Simulation summary

Task: estimate the DFT-PBEsol result for AgHg₂GaSe₂S₂ in Fmm2, orthorhombic.
Answer: shear sound speed (polycrystalline) 1.583 km/s and Debye temperature ΘD from the average sound velocity 182.4 K

Task: estimate the DFT-r2SCAN result for Sr₂SiGeO₆ in P2₁, monoclinic.
Answer: shear sound speed (polycrystalline) 2.809 km/s and Debye temperature ΘD from the average sound velocity 380.4 K

Task: estimate the DFT-PBEsol result for BaTl₂Se₄ in Cccm, orthorhombic.
Answer: shear sound speed (polycrystalline) 1.405 km/s and Debye temperature ΘD from the average sound velocity 148.2 K

Q: What does MACE-MPA-0 (machine-learned potential) give for Bi₃SbO₈ in P1̄, triclinic?
A: The shear sound speed (polycrystalline) is 2.421 km/s and the Debye temperature ΘD from the average sound velocity is 325.5 K.

Task: estimate the HSE12 result for CaGa₂S₂Se₂ in Cccm, orthorhombic.
Answer: shear sound speed (polycrystalline) 2.342 km/s and Debye temperature ΘD from the average sound velocity 269.4 K

Q: What does PET-MAD-S 1.6+D3(BJ) (machine-learned potential) give for BeZn₃SeTe₂S in Pmm2, orthorhombic?
A: The shear sound speed (polycrystalline) is 2.486 km/s and the Debye temperature ΘD from the average sound velocity is 290.7 K.

Task: estimate the DFT-PBEsol result for Na₄SeS₃ in P3m1, trigonal.
Answer: shear sound speed (polycrystalline) 2.402 km/s and Debye temperature ΘD from the average sound velocity 282.2 K

Task: estimate the MACE-MPA-0 (machine-learned potential) result for Cu2CdSnSeS3 in Cm.
Answer: shear sound speed (polycrystalline) 2.040 km/s and Debye temperature ΘD from the average sound velocity 241.1 K

Q: What does DFT-PBEsol give for LiOsCl₆ in P1̄, triclinic?
A: The shear sound speed (polycrystalline) is 1.705 km/s and the Debye temperature ΘD from the average sound velocity is 201.9 K.

Q: What does DFT-PBEsol give for Y₂InCu₃O₆ in C2/m, monoclinic?
A: The shear sound speed (polycrystalline) is 2.457 km/s and the Debye temperature ΘD from the average sound velocity is 337.6 K.

Q: What does DFT-PBEsol give for Ag2Zn2In2Te3Se3 in P1?
A: The shear sound speed (polycrystalline) is 1.716 km/s and the Debye temperature ΘD from the average sound velocity is 188.3 K.

Task: estimate the PET-OMAD-S (machine-learned potential) result for Ag₂InGaSSe₃ in P1, triclinic.
Answer: shear sound speed (polycrystalline) 1.679 km/s and Debye temperature ΘD from the average sound velocity 193.0 K

Q: What does MACE-MPA-0+D3(BJ) (machine-learned potential) give for AgInSnTeSe3 in P1?
A: The shear sound speed (polycrystalline) is 1.539 km/s and the Debye temperature ΘD from the average sound velocity is 166.9 K.

Q: What does EAM (force field) give for Ni₃Au₃Ag₂ in Fmm2, orthorhombic?
A: The shear sound speed (polycrystalline) is 1.578 km/s and the Debye temperature ΘD from the average sound velocity is 215.5 K.

Task: estimate the DFT-PBEsol result for TiZr₂MoN₄ in P3m1, trigonal.
Answer: shear sound speed (polycrystalline) 4.413 km/s and Debye temperature ΘD from the average sound velocity 659.9 K

Task: estimate the SevenNet-0 (machine-learned potential) result for Mg₆Ti₂NbPb₃ in C2/m, monoclinic.
Answer: shear sound speed (polycrystalline) 1.626 km/s and Debye temperature ΘD from the average sound velocity 196.7 K